| crystal | system | method | remark | Φ_n (P pointing away from the interface) [eV] | electron Schottky barrier height with polarization pointing toward the interface [eV] | hole Schottky barrier height with polarization pointing away from the interface [eV] | hole barrier height for polarization directed toward the interface [eV] |
|---|---|---|---|---|---|---|---|
| Ru(0001)/w-Al₀.₆₇Sc₀.₃₃N(0001)/Ru(0001) junction in short circuit | abrupt-interface single-domain model, film of 8 cation layers, zigzag-chain ordering of the minority cation, hcp Ru coherently strained to the film | TASK on r²SCAN+rVV10 geometries | the same calculation in HSE06 missed its lab check | 1.85 | 2.14 | 2.14 | 1.84 |
| (001)-oriented polar orthorhombic Hf₀.₅Zr₀.₅O₂ film (space group Pca2_1) between two short-circuited CoAl(110) electrodes | 8 cation layers thick, ordered alloy, CsCl-type CoAl strained to match the film, abrupt interfaces, single domain, polarization relative to cubic fluorite | PBEsol with a finer k-mesh on r²SCAN+rVV10 geometries | the same calculation in HSE06 missed its lab check; the electrode is strained by up to 6.9%; sensitive to spin | 1.17 | 1.94 | 2.89 | 2.12 |